{"compound": "IrCu₃", "space_group": "I4/mmm, #139", "system": "keeping the NiCu₃ lattice", "method": "PBEsol", "D(E) averaged from about 0.2 eV below to about 0.2 eV above E_F [states/eV per atom]": 0.724, "average v_F [10⁵ m/s]": 2.529, "directionally averaged bare plasma frequency [eV]": 3.688, "Drude ħω_p (ab-plane component) [eV]": 4.077, "intraband plasma energy for polarisation parallel to the c axis [eV]": 2.753, "ρ_0λ averaged over transport directions [10⁻¹⁶ Ω m²]": 12.57}
{"compound": "CuPt-ordered GaAs₀.₅Sb₀.₅", "space_group": "R3m, #160", "method": "LDA", "remark": "doubtful", "D(E) averaged from about 0.2 eV below to about 0.2 eV above E_F [states/eV per atom]": 0.036}
{"compound": "RuCo4Cu", "space_group": "C2/m", "system": "+2.4% uniaxial strain along [100]", "method": "PBE", "D(E) averaged from about 0.2 eV below to about 0.2 eV above E_F [states/eV per atom]": 1.274, "spin polarization around the Fermi energy [%]": -34.88, "highest spin magnetic moment among all atomic sites [Bohr magnetons]": 1.565, "energy relative to the unstrained structure [meV atom⁻¹]": 5.664, "σ_uniaxial (tensile > 0) [GPa]": 6.251}
{"compound": "Al₂B₂N₃Sb", "space_group": "Amm2, #38", "system": "at 2 GPa", "method": "LDA", "D(E) averaged from about 0.2 eV below to about 0.2 eV above E_F [states/eV per atom]": 0.162}
{"compound": "WTaSe₃Te", "space_group": "P3m1, #156", "method": "rev-vdW-DF2", "D(E) averaged from about 0.2 eV below to about 0.2 eV above E_F [states/eV per atom]": 0.569}
{"compound": "RuCo", "space_group": "Pm3̄m, #221", "method": "PBEsol", "D(E) averaged from about 0.2 eV below to about 0.2 eV above E_F [states/eV per atom]": 1.703, "average v_F [10⁵ m/s]": 3.143, "spin polarization around the Fermi energy [%]": -52.90, "highest spin magnetic moment among all atomic sites [Bohr magnetons]": 1.287, "relative total energy (Cmmm phase taken as zero) [meV atom⁻¹]": -68.93}
{"compound": "ZrMoN₂", "space_group": "P3m1, #156", "method": "r2SCAN+rVV10", "D(E) averaged from about 0.2 eV below to about 0.2 eV above E_F [states/eV per atom]": 0.482}
{"compound": "Pr₂O₃", "space_group": "P3̄m1, #164", "system": "uniaxial strain ∥ [0001]: +1%", "method": "WC", "D(E) averaged from about 0.2 eV below to about 0.2 eV above E_F [states/eV per atom]": 1.910, "spin polarization around the Fermi energy [%]": 100, "highest spin magnetic moment among all atomic sites [Bohr magnetons]": 1.907}
{"compound": "ordered W₀.₅Mo₀.₅", "space_group": "Cmmm, #65", "system": "uniaxial strain ∥ [001]: -1.6%", "method": "TPSS", "D(E) averaged from about 0.2 eV below to about 0.2 eV above E_F [states/eV per atom]": 0.528, "average v_F [10⁵ m/s]": 7.674}
{"compound": "TiMoCoAu", "space_group": "P4mm, #99", "method": "PBEsol", "D(E) averaged from about 0.2 eV below to about 0.2 eV above E_F [states/eV per atom]": 1.021, "average v_F [10⁵ m/s]": 2.621}
{"compound": "Cs2IrCl3I3", "space_group": "R3m", "method": "r2SCAN", "D(E) averaged from about 0.2 eV below to about 0.2 eV above E_F [states/eV per atom]": 0.754, "spin polarization around the Fermi energy [%]": -94.89, "highest spin magnetic moment among all atomic sites [Bohr magnetons]": 0.565}
{"compound": "ZrVMnOs", "space_group": "F-43m", "method": "r2SCAN", "remark": "doubtful", "D(E) averaged from about 0.2 eV below to about 0.2 eV above E_F [states/eV per atom]": 0.279}
{"compound": "tetragonal NiZn", "system": "uniaxial strain ∥ [100]: -1.5%", "method": "LDA", "D(E) averaged from about 0.2 eV below to about 0.2 eV above E_F [states/eV per atom]": 0.304}
{"compound": "ordered Ta₀.₄Nb₀.₆N", "space_group": "Cm, #8", "system": "ε_biax = +2% in the (001) plane", "method": "PBEsol", "D(E) averaged from about 0.2 eV below to about 0.2 eV above E_F [states/eV per atom]": 0.073}
{"compound": "CoCu", "space_group": "Cmmm, #65", "system": "at 10 GPa", "method": "LDA", "D(E) averaged from about 0.2 eV below to about 0.2 eV above E_F [states/eV per atom]": 0.964, "average v_F [10⁵ m/s]": 3.364, "spin polarization around the Fermi energy [%]": -67.12, "highest spin magnetic moment among all atomic sites [Bohr magnetons]": 1.590}
{"compound": "Cs₂CuBiCl₆", "space_group": "P4/mmm, #123", "method": "PBE", "remark": "doubtful", "D(E) averaged from about 0.2 eV below to about 0.2 eV above E_F [states/eV per atom]": 0.202}
{"compound": "ordered Fe₂Sb₀.₅As₀.₅", "space_group": "P4mm, #99", "system": "ε_biax = -3.6% in the (110) plane", "method": "PBEsol", "D(E) averaged from about 0.2 eV below to about 0.2 eV above E_F [states/eV per atom]": 0.902, "spin polarization around the Fermi energy [%]": -34.66, "highest spin magnetic moment among all atomic sites [Bohr magnetons]": 2.332, "direction-averaged in-plane stress σ_ip (positive for tension) [GPa]": -9.309}
{"compound": "GaBSb₂", "space_group": "P3m1, #156", "method": "PBEsol", "D(E) averaged from about 0.2 eV below to about 0.2 eV above E_F [states/eV per atom]": 0.104}
{"compound": "Co₃PdSi₄", "space_group": "R3, #146", "system": "at 4 GPa", "method": "PBE", "D(E) averaged from about 0.2 eV below to about 0.2 eV above E_F [states/eV per atom]": 0.438}
{"compound": "FeNi₃B₂", "space_group": "Fmm2, #42", "system": "ε_biax = +1.5% in the (100) plane", "method": "PBE", "D(E) averaged from about 0.2 eV below to about 0.2 eV above E_F [states/eV per atom]": 0.804, "spin polarization around the Fermi energy [%]": -29.24, "highest spin magnetic moment among all atomic sites [Bohr magnetons]": 2.009, "energy relative to the unstrained structure [meV atom⁻¹]": 4.718, "direction-averaged in-plane stress σ_ip (positive for tension) [GPa]": 5.501}
{"compound": "rock salt LaSe", "system": "at 3 GPa", "method": "PBE", "D(E) averaged from about 0.2 eV below to about 0.2 eV above E_F [states/eV per atom]": 0.603, "average v_F [10⁵ m/s]": 6.771}
{"compound": "CdMnO2", "space_group": "R-3m", "system": "+1.2% biaxial strain in the (0001) plane", "method": "r2SCAN", "remark": "doubtful", "D(E) averaged from about 0.2 eV below to about 0.2 eV above E_F [states/eV per atom]": 0.065, "spin polarization around the Fermi energy [%]": 87.72}
{"compound": "ordered Ta₀.₅Nb₁.₅Se₃", "space_group": "Pm, #6", "system": "+2% (001) biaxial strain, out-of-plane dimension fixed", "method": "PW91+SOC", "D(E) averaged from about 0.2 eV below to about 0.2 eV above E_F [states/eV per atom]": 0.465}
{"compound": "LaTiSi", "space_group": "I41md", "method": "LAK", "D(E) averaged from about 0.2 eV below to about 0.2 eV above E_F [states/eV per atom]": 1.233}